Calculated properties

Task: estimate the r2SCAN meta-GGA result for a (10-10) slab of hexagonal Tb2CTe in P63/mmc.
Answer: WF 3.94 eV

Task: estimate the r2SCAN+rVV10 result for CsNd3Se4 in P63/mmc.
Answer: polarised reflectance contrast ΔR at 633 nm 62 points and a* minus b* in the CIE L*a*b* colour space 39.6

Q: What does r2SCAN meta-GGA give for hexagonal Ti3SiC2 in P63/mmc?
A: The net spin moment is 0.00 μB per atom.

Task: estimate the r2SCAN meta-GGA result for cubic Al2Ti6H in Fm-3m.
Answer: D_calc 4.27 g/cm^3, energy relative to the most stable decomposition products 7 meV/atom, atomization energy per atom 4.52 eV per atom and DOS(E_F) 0.57 per eV per atom

Q: What does HSE06 hybrid DFT give for CaZn2P2 in P-3m1?
A: The calculated minimum direct band gap is 1.88 eV, the D_calc is 4.01 g/cm^3 and the energy relative to the most stable decomposition products is -108 meV/atom.

Task: estimate the r2SCAN+rVV10 result for the (10-1) surface of Pb6Te5 in C2/m.
Answer: ionization energy 4.06 eV

Q: What does HSE06, on the structure from r2SCAN+U give for YCrO3 in Pnma?
A: The high-frequency dielectric constant is 4.60.

Task: estimate the an optimally tuned hybrid with spin-orbit coupling result for tetragonal Hf3GeO8 in I-42m.
Answer: calculated band-gap energy 7.07 eV

Task: estimate the r2SCAN meta-GGA result for rhombohedral Al3ScLa2 in R-3m.
Answer: calculated band-gap energy 0.00 eV

Q: What does r2SCAN meta-GGA give for cubic Cu3YO4 in Pm-3n?
A: The net spin moment is 0.00 μB per atom.

Task: estimate the AMSET without the carriers' screening of phonons (r2SCAN's bands fitted to HSE06's, with spin-orbit coupling) result for stannite GaZn2CuSe4 in I-42m.
Answer: μ_n from AMSET at 600 K and 10¹⁹ electrons/cm³ 156 cm²/(V s)

In experiments on GaCuSe2 (chalcopyrite, I-42d), the band gap is 1.63 eV (298 K) and the density is 5.45 g/cm³.
Task: estimate the HSE06 hybrid DFT result for CuAu-ordered GaCuSe2.
Answer: calculated minimum direct band gap 0.95 eV, D_calc 5.47 g/cm^3 and energy relative to the most stable decomposition products 13 meV/atom